Simulation summary

Q: What does HSE06 give for H_i near the a-Al₂O₃/a-InGa₃Zn₂O₈ interface (depth of 0.1 Å in amorphous InGa₃Zn₂O₈ from interface 2, 1 O neighbor(s) in charge state +1, 1 Ga and 1 In neighbor(s) in charge state -1) (remark: one site in one model; shallow levels aren't counted; includes a wider rearrangement of the stack)?
A: The stable charge state q for any EF in the a-InGa₃Zn₂O₈ gap is 1 e.

Q: What does TASK give for substitutional Al on an Ga site with added H near the amorphous HfO₂/amorphous InGa₃Zn₂O₈ interface (d_int = 1.1 Å (in a-InGa₃Zn₂O₈, from interface #1)) (remark: one site in one model; shallow levels aren't counted)?
A: The stable charge state q for any EF in the a-InGa₃Zn₂O₈ gap is 1 e.